Simulation summary

At the hybrid DFT (HSE06) level, a Si atom occupying a La lattice site adjacent to an O vacancy in A-type lanthanum oxide (charge +2, spin 1/2, on the O site with 6 La at a mean 2.73 Å, about Cs symmetry, nucleus: La with 6 O at 2.32 to 2.70 Å, 4.14 Å from the atom with the most spin, mean of 2 alike) (remark: the isotropic part lacks core polarization) shows an eigenvalue of the ¹³⁹La hyperfine interaction tensor with the smallest absolute value of 91.0 MHz, an intermediate-magnitude principal value of the ¹³⁹La hyperfine tensor of 92.4 MHz and a ¹³⁹La A-tensor principal component (largest in magnitude) of 139 MHz.
According to hybrid DFT (HSE06), a La atom occupying a Hf lattice site adjacent to a N atom occupying an O lattice site in ordered Hf$_{0.5}$Zr$_{0.5}$O$_2$ (space group Pc, #7) (polar orthorhombic phase, Hf and Zr in alternate (001) planes, charge +1, spin 1/2, on the O site with 2 Hf and 2 Zr at a mean 2.19 Å, about C1 symmetry, nucleus: La with 7 O at 2.27 to 2.77 Å and 1 N at 2.64 Å, part of the defect, 2.64 Å from the atom with the most spin) (remark: this charge is never the stable one; the isotropic part lacks core polarization) has an eigenvalue of the ¹³⁹La hyperfine interaction tensor with the smallest absolute value of -4.33 MHz, an intermediate-magnitude principal value of the ¹³⁹La hyperfine tensor of -9.35 MHz and a ¹³⁹La A-tensor principal component (largest in magnitude) of -14.5 MHz.
According to hybrid DFT (HSE06), a La atom occupying a Hf lattice site adjacent to a Ta atom occupying a Hf lattice site in monoclinic hafnium oxide (space group P2$_1$/c, #14) (charge -1, spin 1/2, about C1 symmetry, nucleus: La with 7 O at 2.25 to 2.45 Å, part of the defect, 3.35 Å from the atom with the most spin) (remark: hardly checked against measurements for such a metal; the isotropic part lacks core polarization) has an eigenvalue of the ¹³⁹La hyperfine interaction tensor with the smallest absolute value of -0.08 MHz, an intermediate-magnitude principal value of the ¹³⁹La hyperfine tensor of 0.27 MHz and a ¹³⁹La A-tensor principal component (largest in magnitude) of 1.58 MHz.